First-principles data

| Formula | Symmetry | System | Functional | Remark | Result |
|---|---|---|---|---|---|
| gaseous Y(iPr-fmd)2 | - | name: bis(N,N'-diisopropylformamidinato)yttrium | G0W0@ωB97X-D3(BJ)//ωB97X-D3(BJ) | not checked against measurements | E_B of occupied level 1 (numbered from the HOMO, degenerate levels grouped) 4.4 eV; E_B of occupied level 2 (numbered from the HOMO, degenerate levels grouped) 7.8 eV; E_B of occupied level 3 (numbered from the HOMO, degenerate levels grouped) 8.0 eV; E_B of occupied level 4 (numbered from the HOMO, degenerate levels grouped) 9.6 eV; E_B of occupied level 5 (numbered from the HOMO, degenerate levels grouped) 10.5 eV; E_B of occupied level 6 (numbered from the HOMO, degenerate levels grouped) 11.0 eV |
| isolated Co adatom on Ir(111) under 1.5% biaxial compressive strain | - | - | r²SCAN+rVV10 | this method missed its lab check on metal adatoms | atomic adsorption energy with respect to the isolated atom (negative means binding) -4.025 eV |
| single CuInP2S6-type layer of CuInP2Se6 | - | at -4% biaxial strain, relaxed from a polar start, dipole pointing down | HSE06 on r²SCAN+rVV10 geometries | not checked against measurements; it has no polar well | E_VBM(K) − E_vac (top side) -5.525 eV; zone-center conduction-band minimum (CBM) measured from the upper-surface vacuum level -3.672 eV |
| clean TiN(100) surface | - | O atom (in C11H10Co2O5; bonded to C, and to Ti of the surface; O-C 1.21 Å, O-surface Ti 2.08 Å) of the adsorbed product of the step CCTBA → CO* + C11H10Co2O5* (CCTBA dissociates at its Co-C bond), surface coverage 0.86 nm⁻² | PBEsol ΔSCF on r²SCAN+rVV10 geometries | not checked against measurements; the product may have lower forms | ΔE_B(O 1s) + Φ(adsorbate-free surface), relative to gaseous Co2(CO)6(HC≡CtBu), O bonded to C -4.29 eV |
| gaseous ScH(iPr)2 | - | name: hydridodiisopropylscandium | binary-encounter-Bethe (BEB) theory on Hartree-Fock orbitals with an ωB97M-V threshold | not checked against measurements | total ionization cross section at an incident electron energy of 8 eV 0.0697 Å²; total ionization cross section at an incident electron energy of 10 eV 0.860 Å²; total ionization cross section at an incident electron energy of 12 eV 2.04 Å²; total ionization cross section at an incident electron energy of 15 eV 4.00 Å²; total ionization cross section at an incident electron energy of 20 eV 8.52 Å²; total ionization cross section at an incident electron energy of 30 eV 15.0 Å² |
| reaction SiH3OC(CH3)(CHC(CH3)(O))* → acac* + SiH3* on Ni/Si-terminated NiSi(010) (axes b < a < c) | - | acac: acetylacetonate | RPBE//rev-vdW-DF2 | a lower, chelated state may have been missed | barrier height from the adsorbed reactant to the transition state 0.47 eV |
| low-cristobalite SiO2 (101) facet terminated by single silanols at 4.9/nm² | - | C atom (in C7H9Mn; bonded to H, 2 C and Mn; one of 4 alike) of the adsorbed product of the step O-H* + Mn(EtCp)2 → O-Mn(EtCp)* + EtCpH, surface coverage 0.61 nm⁻² | r²SCAN+rVV10 | the product may have lower forms | r(C-H) 1.08 angstrom; r(C-C) 1.42 angstrom; r(C-Mn) 2.33 angstrom; vertical offset Δz from the highest non-H atom of the pre-adsorption surface 2.3 angstrom |
| diamond-cubic Ge | Fd-3m | C on Ge's site next to a vacancy of Ge, at the measured lattice, charge -2, spin 1, about Cs symmetry, nucleus: Ge with 4 Ge at 2.46 to 2.51 Å, 4.92 Å from the atom with the most spin, mean of 2 alike | r²SCAN on HSE06 geometries | - | net spin within the atom's Voronoi cell 0.022 electrons |
| neutral hydrolysis of the Si-O bond of Si(CH2OH)(OH)2-OSiH3 in water (cluster model of a low-k film or silane monolayer) | - | model with 3 extra explicit waters, reacting associatively in pure water | ωB97M-V/C-PCM//B3LYP-D4 | this method missed its lab check | ΔG‡(25 °C, largest rise from reactants or any earlier minimum) 85.5 kJ mol⁻¹; log10 k (Eyring, per bond, k in s⁻¹, 25 °C, pure water) -2.2 |
| m-ZrO2 | - | zirconium interstitial (Zr_i), spin-polarized, total moment 0 μB at charge state 0 and 1 μB at charge state -1, not the lowest-energy structure but a metastable one at charge state 0 | DD-r²SCAN + one-dimensional multiphonon theory with HSE06 coupling | a lower electronic state was found; the carrier changes its orbital on the way; one vibration describes it poorly; from an extrapolated curve; near or past the s-wave limit, so it only shows fast capture; such values missed their lab check badly, and real capture can be far faster | electron trapping cross-section at 300 K, direct multiphonon mechanism, trap charge 0 before capture 7e-15 cm² |
| first transition state in the aqueous cleavage of the Si-H bond of Si(OSiH3)2(SiH3)-H (a cluster model of silicon's native oxide) by HF2⁻ | - | 3 further explicit waters, etchant at 1 mol/L, associative path; at this point: Si-F forms and H transfer | ωB97M-V/SMD//B3LYP-D4 | - | WBI of the Si–H bond to the leaving group 0.88; IAO charge on the central Si atom 1.19 e; IAO atomic charge on the departing H atom -0.18 e; bond order (Wiberg) of the nascent Si–F bond 0.23 |
| InGaZnO4 (amorphous, surface OH: 6.9 nm⁻²) | - | band of the O-H stretch of hydrogen-bonded OH bonded to Ga (one mode per cell) at the reacting site after the step O-H* + O-AlMe2* → (O)2AlMe* + CH4 (earlier: AlMe3 monomer binds at O-H and loses Me as CH4), A_cell = 1.2 nm² | GGA-PBEsol | not checked against measurements; one small patch, and a learned potential made the glass; another conformer than in r2SCAN+rVV10; the product may have lower forms; rough, from few k-points | infrared intensity per cell, sum of the two in-plane polarizations 510 km/mol |
| BN | F-43m | Si on B's site next to a vacancy of N, charge -1, spin 1/2, about C1 symmetry, nucleus: B with 3 N at 1.54 to 1.61 Å and 1 Si at 2.02 Å, 2.7 Å from the atom with the most spin | r²SCAN on HSE06 geometries | - | nuclear quadrupole coupling constant of ¹¹B -2.07 MHz; net spin within the atom's Voronoi cell 0.092 electrons |
| Si–Si bond oxidation in Si(SiH3)F2-SiH3 (Si cluster model) by aqueous HO2⁻ | - | 1 M etchant, +4 explicit H2O, multi-step oxidation | ωB97M-V/SMD//B3LYP-D4 | this method missed its lab check; the change with temperature is unreliable; a deeper minimum may come first, from which it would be higher | ΔG‡(80 °C, largest rise from reactants or any earlier minimum) 35.2 kJ mol⁻¹; decadic logarithm of the Eyring–Polanyi rate per bond in s⁻¹ at 80 °C with etchant at 1 mol dm⁻³ 7.7 |
| amorphous In-Ga-Zn oxide (In:Ga:Zn = 3:2:1) | - | O atom (neighbours Ga at 1.90 Å (which has 4 O), Ga at 1.94 Å (3 O), Zn at 2.09 Å (4 O), In at 2.12 Å (6 O); 2.84 Å from the defect) at an O vacancy holding one H (charge -1; as H on metal; the missing O was bonded to 1 In, 1 Ga and 1 Zn; nearest metals In at 1.7 Å, Ga at 1.8 Å, Ga at 2.7 Å, Ga at 3.1 Å and In at 3.7 Å) | LAK on r²SCAN geometries | such values missed their lab check; a learned potential made the glass; metals trap two of the electrons, and in HSE06 such forms are almost never as stable as charge +1; includes a lasting rearrangement of the glass; the sign means little, as η is near 1 | ¹⁷O quadrupole coupling constant (C_Q) -1.87 MHz; η_Q 0.94 |
| surface reaction NiCl2* + Al* ⟶ AlCl* + NiCl* on the Ni(111) slab | - | - | harmonic transition-state theory on rev-vdW-DF2 | this method missed its lab check on barriers; the saddle is only one stage's, and another may be higher; a lower minimum lies just before the saddle; DFT didn't follow the whole path | log₁₀(k_1/s⁻¹), forward step, per site with θ = 1 for each adsorbed reactant, T = 200 °C 13.0; log₁₀(k_1/s⁻¹), forward step, per site with θ = 1 for each adsorbed reactant, T = 300 °C 13.1; log₁₀(k_1/s⁻¹), forward step, per site with θ = 1 for each adsorbed reactant, T = 400 °C 13.1 |